When an In dangling bond (back-bonded to two P and one O) near the Al₂O₃/In-terminated InP(001) interface (bottom cation-terminated (001) InP/Al₂O₃ interface #2, site 0.3 Å into InP) is calculated with HISS (remark: one site in one model; shallow levels aren't counted; the defect moves or rebonds away from this site), the equilibrium defect charge state across the full band gap of InP is 1 e.